crystal & symmetry & functional & Sc magnetic moment [μ_B] \\
\hline
Sc2Pd3Al9 & C2/c & DFT (r2SCAN) & 0.23 \\